Q: What does LAK on r²SCAN geometries give for a Ga atom (neighbours O at 1.81, 1.88 and 2.00 Å; nearest metal Ga at 2.81 Å; 3.19 Å from the defect) with the most spin in its sphere at an O vacancy holding one H (charge 0; as H on metal; the missing O was bonded to 3 Ga; nearest metals Ga at 2.1 Å, Ga at 2.3 Å, Ga at 2.5 Å, Ga at 3.2 Å and In at 3.4 Å) in amorphous In-Ga-O with In:Ga = 1:5 (remark: a learned potential made the glass; this form is never the stable one in HSE06)?
A: The s-orbital spin population in the atom's PAW sphere is 0.140 electrons, the p-orbital spin population in the atom's PAW sphere is 0.113 electrons and the spin-up minus spin-down d occupation in the atom's PAW sphere is 0.003 electrons.

Q: What does HSE06 on r²SCAN geometries give for an O atom (neighbours Ga at 1.85 Å (which has 4 O), Zn at 1.96 Å (3 O), Zn at 2.00 Å (4 O), Zn at 2.01 Å (4 O); 5.38 Å from the defect) at an O vacancy holding one H (charge 0; as H on metal; the missing O was bonded to 4 Zn; nearest metals Zn at 1.8 Å, Zn at 1.9 Å, Zn at 2.1 Å, Zn at 2.4 Å and Zn at 3.6 Å) in amorphous Ga-Zn-O with Ga:Zn = 1:5 (remark: a learned potential made the glass; this form is never the stable one in HSE06)?
A: The s-orbital spin population in the atom's PAW sphere is 0.006 electrons and the p-orbital spin population in the atom's PAW sphere is 0.046 electrons.